- Co15Mn2Sm2 (R-3m, rhombohedral), (11-20) surface: r²SCAN surface energy 2.09 J/m2
- CsBI4 (Pnma), (110) surface: r²SCAN surface energy 0.08 J/m2
- Fe3NPt (Pm-3m, cubic), (211) surface: r²SCAN surface energy 1.98 J/m2
- LiN3Si2 (Imm2, orthorhombic), (100) surface: r²SCAN surface energy 2.05 J/m2
- AlBe4Y (F-43m, cubic), (111) surface: r²SCAN (remark: perhaps lowered by a distortion) surface energy 0.93 J/m2
- KMnC4Sb (Immm), (001) surface: r²SCAN surface energy 0.10 J/m2
- AlGeSe (R-3m, rhombohedral), (0001) surface: r2SCAN+rVV10 surface energy 0.12 J/m2
- CaCl2 (Fm-3m, cubic), (111) surface: r²SCAN surface energy 0.21 J/m2
- Fe3Ge (Fm-3m), (331) surface: r²SCAN (remark: perhaps lowered by a distortion) surface energy 1.67 J/m2
- CCrFeMn (Pna2_1, orthorhombic), (001) surface: r²SCAN surface energy 2.07 J/m2
- CoNi2Si3V3 (P2_1/c, monoclinic), (110) surface: r²SCAN surface energy 2.50 J/m2
- AsHgK (P6_3/mmc, hexagonal), (11-23) surface: r2SCAN+rVV10 surface energy 0.49 J/m2
- CrMoO3 (R3c, rhombohedral), (11-20) surface: r2SCAN+U surface energy 1.84 J/m2
- Rb3AsSe4 (Pnma), (010) surface: r²SCAN surface energy 0.20 J/m2
- Mg2HgCdTe4 (I-4), (110) surface: r2SCAN+rVV10 (remark: perhaps lowered by a distortion) surface energy 0.46 J/m2
- Fe4SiV2Zn (P4/mmm, tetragonal), (001) surface: r²SCAN surface energy 2.43 J/m2
- HfTiCr2Ge2 (P-62m), (11-22) surface: r²SCAN surface energy 1.82 J/m2
- Ba2Bi3Cs3Sr (Amm2, orthorhombic), (010) surface: r2SCAN+rVV10 surface energy 0.45 J/m2
- Al2MgSe4 (Pnma, orthorhombic), (211) surface: r2SCAN+rVV10 surface energy 0.65 J/m2
- Mn3B4 (Immm), (101) surface: r²SCAN surface energy 2.31 J/m2
- As4La3Li3 (I-43d, cubic), (110) surface: r²SCAN surface energy 0.50 J/m2
- La6Cr6O17 (C2), (31-2) surface: r2SCAN+U surface energy 1.42 J/m2
- CoGa3 (P4_2/mnm, tetragonal), (001) surface, treated as non-magnetic: r²SCAN surface energy 1.18 J/m2
- orthorhombic CoTe2 (Pnnm, orthorhombic), (010) surface: r2SCAN+D4 surface energy 0.61 J/m2
- Se3SiSn (Ibam, orthorhombic), (710) surface: r2SCAN+rVV10 (remark: perhaps lowered by a distortion) surface energy 0.14 J/m2
- GaHfMn3Nb (P6_3mc, hexagonal), (10-10) surface: r²SCAN surface energy 2.19 J/m2
- AsBePSn (Cc, monoclinic), (021) surface: r²SCAN surface energy 0.94 J/m2
- ScFe2Ge (P63/mmc), (10-13) surface: r²SCAN surface energy 0.93 J/m2
- ThCr2Si2-type As2BaPd2 (I4/mmm, tetragonal), (112) surface: r²SCAN surface energy 0.56 J/m2
- AuInSe2 (P4_2/m, tetragonal), (101) surface: r²SCAN surface energy 0.28 J/m2
- Co9HfTa2 (P-3m1, trigonal), (20-21) surface: r²SCAN surface energy 2.43 J/m2
- O12RhScW3 (R-3, rhombohedral), (10-14) surface: r²SCAN surface energy 0.71 J/m2